Calculated properties

B2GP-PLYP-D3(BJ)//ωB97X-D3(BJ) predicts that SnCl3Br → SnCl2Br + Cl (gas phase) (remark: not checked against measurements) has a bond dissociation energy at 0 K of 3.46 eV. hybrid DFT (HSE06) predicts that the vacancy-aluminum pair (VO–AlTi) in anatase TiO2 (charge +2, spin 1/2, about C1 symmetry, nucleus: O with 3 Ti at 1.92 to 2.00 Å, 2.73 Å from the atom with the most spin) (remark: the defect's images may have set the spin's place) has a principal ¹⁷O hyperfine value (smallest in size) of -1.91 MHz, a principal ¹⁷O hyperfine value (middle in size) of -2.06 MHz, a principal ¹⁷O hyperfine value (largest in size) of -19.6 MHz and a core-polarization part of the isotropic ¹⁷O hyperfine coupling of 4.84 MHz. ωB97M-V/SMD//B3LYP-D4 gives H2SO4-assisted hydrolysis of the Si–O bond in the SiO2 cluster model Si(OH)F2-OSiH3 in aqueous solution (1 M pre-complexed etchant, +3 explicit H2O, associative route) (remark: this method missed its lab check) a Gibbs energy barrier at 25 °C (largest rise from the reactants or any minimum reached first) of 51.3 kJ/mol and a log10 of the Eyring rate per bond in s⁻¹ (25 °C, 1 mol/L of preassociated etchant) of 3.8. hybrid DFT (HSE06) gives a silicon monovacancy (VSi) in 4H-SiC (4H polytype, charge -3, spin 1/2, on the quasi-cubic site of Si, about Cs symmetry, nucleus: Si with 4 C at 1.83 to 1.91 Å, 1.83 Å from the atom with the most spin, mean of 2 alike) (remark: the isotropic part lacks core polarization) an isotropic ²⁹Si hyperfine coupling a of 32.5 MHz and an axial ²⁹Si hyperfine coupling b (A∥ = a + 2b) of 0.74 MHz. B2GP-PLYP-D3(BJ)//ωB97X-D3(BJ) predicts that the gas-phase dissociative ionization e⁻ + GeCl3(NHMe) → GeCl2(NHMe) + Cl⁺ + 2 e⁻ (remark: not checked against measurements) has a thermochemical threshold energy at 0 K of 16.70 eV. transition-state theory on rev-vdW-DF2//r²SCAN+rVV10 (no better than guessing on published processes) predicts that the initial uptake of tricarbonyl(1,3-cyclohexadiene)ruthenium with no inhibitor on bare Pt(111) versus amorphous SiO2 with 4.1 OH per nm² (precursor at 10 Pa) (remark: this method missed its lab check on sticking probabilities; first steps on ideal surfaces, not a film's selectivity; one patch of a glass that a learned potential made; the limits are for a further step that takes 1 s or no time; the slab has a lower form; this approach missed its lab check on selectivity; uptake on Pt(111) may be too high; uptake on SiO2 may be too low) has a lower limit of log10 of the uptake rate on Pt(111) over that on SiO2 (150 °C) of 5.1, a lower limit of log10 of the uptake rate on Pt(111) over that on SiO2 (250 °C) of 5.2, a lower limit of log10 of the uptake rate on Pt(111) over that on SiO2 (350 °C) of 5.3, a upper limit of log10 of the uptake rate on Pt(111) over that on SiO2 (150 °C) of 14.5, a upper limit of log10 of the uptake rate on Pt(111) over that on SiO2 (250 °C) of 14.6 and a upper limit of log10 of the uptake rate on Pt(111) over that on SiO2 (350 °C) of 12.9. ωB97M-V//ωB97X-D3(BJ) gives the gas-phase dissociation SbH2(SiMe3) → SbH(SiMe3) + H (remark: not checked against measurements) a bond dissociation energy at 0 K of 2.77 eV. optB88-vdW//rev-vdW-DF2 gives AlH(CH2CHCH2)* → AlH* + CH2CHCH2* on Al/Ir-terminated IrAl(110) (remark: this method puts whole depositions too far uphill) a reaction energy (each species adsorbed separately) of -0.26 eV. r²SCAN ΔSCF gives a Zn atom (neighbours O at 1.89, 1.93 and 2.08 Å; H at 1.72 Å; nearest metal In at 2.93 Å; 1.72 Å from the defect) at an O vacancy holding two H (charge +2; as one H on metal and a hydroxyl; the missing O was bonded to 3 In and 1 Zn; nearest metals Zn at 1.8 Å, In at 2.1 Å, In at 2.4 Å, In at 2.4 Å and Ga at 3.8 Å) in amorphous multicomponent oxide with In, Ga and Zn cations in a mole ratio of 2:1:1 (remark: not checked against measurements; a learned potential made the glass; without the cell's charged background, about 0.2 eV higher per unit of positive charge) a core-level Zn 2p binding-energy shift (relative to its element's mean in the defect-free film) of 0.44 eV. ωB97X-D3(BJ) predicts that the gas-phase conversion of Ir(CH2CHCH2)(CO)3 to IrI(CO)3 via protonolysis by HI with release of CH3CHCH2 has a reaction entropy at 298 K and 1 bar of 39.0 J/(mol K) and a zero-point contribution to the reaction enthalpy of 10.1 kJ/mol. B2GP-PLYP-D3(BJ)//ωB97X-D3(BJ) gives gaseous B(CF3)Cl2 (name: dichloro(trifluoromethyl)borane) a vertical ionization energy of 12.22 eV and an adiabatic ionization energy of 11.20 eV. PBE0-D3(BJ)/SMD//B3LYP-D4 gives the aqueous cleavage of the Si-C bond of Si(OH)3-CH2OH (a cluster model of a low-k film, as made or after a plasma) by OH⁻ (3 further explicit waters, etchant at 1 mol/L, associative path) (remark: this method missed its lab check; the change with temperature is unreliable) a log10 of the Eyring rate per bond in s⁻¹ (80 °C, 1 mol/L of etchant) of -5.0. HSE06-D3//r²SCAN+rVV10 predicts that SiMe2(NMe2)2 adsorbed on Si0.5Ge0.5(100)-(2×1), with one H on each dimer atom (not dissociated, surface concentration 0.82E14 cm-2) (remark: not checked against measurements; one random arrangement of the alloy) has an adsorption energy (negative if bound) of -0.67 eV. PBE0-D3(BJ)//ωB97X-D3(BJ) gives the gas-phase dissociative ionization e⁻ + ZnEt(OiPr) → ZnEt + OiPr⁺ (rearranged) + 2 e⁻ (remark: not checked against measurements) a thermochemical threshold energy at 0 K of 9.21 eV. optB88-vdW//r²SCAN+rVV10 predicts that the reaction HfCp(NMe2)3 → Hf(C5H5)(NMe2)2* + NMe2* (HfCp(NMe2)3 = (cyclopentadienyl)tris(dimethylamido)hafnium) at a full inhibitor layer of hexanethiol (bound by HexSH → C6H13S* + ½ H2; 5.7 per nm²) on Ru(0001) (clean surface) (1.57 nm² surface unit cell) (remark: not checked against measurements; a structure isn't fully relaxed; a surface atom is drawn up, over an unknown barrier; from a constrained structure, not a true saddle; the inhibitors move aside, over an unknown barrier) has a transition-state energy (relative to the separated reactants) of 6.22 eV, an activation barrier (from the adsorbed state) of 6.87 eV and a shift of the transition-state energy by the inhibitor (inhibited less uninhibited surface, each at its best site) of 7.93 eV. PBEsol on HSE06 geometries predicts that O on N's site next to a vacancy of Al in wurtzite AlN (P63mc) (charge -1, spin 1/2, about C1 symmetry, nucleus: Al with 4 N at 1.86 to 1.89 Å, 1.86 Å from the atom with the most spin) (remark: the isotropic part lacks core polarization) has an isotropic ²⁷Al hyperfine coupling a of -21.9 MHz and an axial ²⁷Al hyperfine coupling b (A∥ = a + 2b) of 1.12 MHz. transition-state theory on ωB97M-V//r²SCAN+rVV10 predicts that bis(ethylcyclopentadienyl)ruthenium adsorbed on a full inhibitor layer of methanesulfonic acid (bound by MeSO3H + NH2* → CH3SO3* + NH3; 3.4 per nm²) on amorphous Si3N4, surface groups: 4.3 NH2/nm² + 4.3 NH/nm² (1.16 nm² surface unit cell) (remark: not checked against measurements; one patch of a glass that a learned potential made; the slab has a lower form; with estimated vibrations) has a Arrhenius activation energy of molecular desorption (250 °C) of 0.77 eV, a log10 of the rate constant of molecular desorption in s⁻¹ (150 °C) of 9.0, a log10 of the rate constant of molecular desorption in s⁻¹ (250 °C) of 10.8 and a log10 of the rate constant of molecular desorption in s⁻¹ (350 °C) of 12.0. LAK on r²SCAN geometries gives the O atom (of those within 4 Å) whose 1s level changes most at an O vacancy (charge +2) in amorphous multicomponent oxide with In, Ga and Zn cations in a mole ratio of 1:3:6 (remark: such values missed their lab check; a learned potential made the glass; some sites aren't minima in HSE06; some sites include a lasting rearrangement of the glass) a size of the quadrupole coupling C_Q of ¹⁷O (mean over 17 sites) of 3.58 MHz, a size of the quadrupole coupling C_Q of ¹⁷O (lowest of 17 sites) of 1.48 MHz, a size of the quadrupole coupling C_Q of ¹⁷O (highest of 17 sites) of 5.88 MHz, a scatter (1σ) of the size of the quadrupole coupling C_Q of ¹⁷O (over 17 sites) of 1.25 MHz, a size of the quadrupole coupling C_Q of ¹⁷O (mean over the 3 sites where it's bonded to 2 Ga and 1 Zn) of 4.59 MHz and a size of the quadrupole coupling C_Q of ¹⁷O (mean over the 3 sites where it's bonded to 1 In, 1 Ga and 1 Zn) of 4.66 MHz. ωB97X-D3(BJ) predicts that the gas-phase reaction Al(CH3)3 + Si(OH)(NH2)3 → Al(OSi(NH2)3)(CH3)2 + CH4 (second reactant: a molecular model of a silanol on nitride; surface modeled: silicon nitride) (remark: the new group bends back onto the metal, which a surface may not allow) has a Al-O distance (new bond in the first product) of 1.80 Å, a Al-O Mayer bond order (new bond in the first product) of 0.84 and a Hirshfeld charge on the Al in the first product of 0.50 e. r²SCAN with a full core hole predicts that an O atom (neighbours Ga at 1.83 Å (which has 4 O), Ga at 1.92 Å (5 O), Ga at 1.99 Å (3 O); 3.23 Å from the defect) at an O vacancy (charge 0; the missing O was bonded to 3 Ga; nearest metals Ga at 1.6 Å, Ga at 1.6 Å, Ga at 3.0 Å, Ga at 3.1 Å and Ga at 3.8 Å) in a-Ga2O3 (broadened by 1 eV, energy scale aligned to the experimental peak of ZnO) (remark: such values missed their lab check; a learned potential made the glass) has an onset of the O K-edge absorption (where the cross-section reaches 0.25 Mb) of 532.76 eV, a centroid of the O K-edge absorption (over 528 to 548 eV) of 538.42 eV, a peak energy of the O K-edge absorption (1st of 3 peaks) of 534.6 eV, a peak energy of the O K-edge absorption (2nd of 3 peaks) of 536.5 eV and a peak energy of the O K-edge absorption (3rd of 3 peaks) of 542.5 eV. HSE06 on r²SCAN geometries gives a Ga atom (with a share of the trapped electrons; neighbours O at 1.89, 1.90 and 1.91 Å; nearest metal Zn at 2.56 Å; 1.7 Å from the defect) at an O vacancy (charge 0; the missing O was bonded to 1 In, 1 Ga and 1 Zn; nearest metals Ga at 1.7 Å, Zn at 1.8 Å, In at 2.4 Å, Zn at 3.2 Å and In at 3.4 Å) in amorphous InGaZnO4 (remark: such values missed their lab check; a learned potential made the glass; the sign means little, as η is near 1) a quadrupole coupling C_Q of ⁷¹Ga of 17.9 MHz and a field-gradient asymmetry η of 0.91. r²SCAN-D4//PBE0-D3(BJ) gives the gas-phase reaction InMe(OMe)2 → In(OMe)2 + Me (remark: not checked against measurements) a bond dissociation enthalpy at 298 K of 222.3 kJ/mol. DD-PBE0 predicts that an O vacancy in amorphous In-Ga-Zn oxide (In:Ga:Zn = 4:1:1) (174-atom sample no. 2, Fermi level at the conduction band minimum, against ½O2) (remark: a learned potential made the glass; not checked against measurements; corrected for the glass's own relaxation) has a formation energy at the most stable site (charge +2) of 2.45 eV. ωB97M-V//r²SCAN+rVV10 predicts that the reaction Ga* + F* + HCl(g) → GaCl* + HF(g) at a top Ga atom (originally bonded to 6 F) on six-coordinated surface site of GaF3(01-12) (surface unit cell of 2.01 nm²) (remark: not checked against measurements) has a reaction energy of the ligand's uptake of -0.26 eV.